clean copper (111) surface, ordered monolayer of the phosphonic acid C4H11O3P (R-PO(OH)2 → RPO3* + H2, R = butyl), packing density 4.55 molecules/nm², 1 per supercell / optB88-vdW on rev-vdW-DF2 geometries (remark: not checked against measurements; noisy by about 0.05 eV) / Φ_bare: 5.08 eV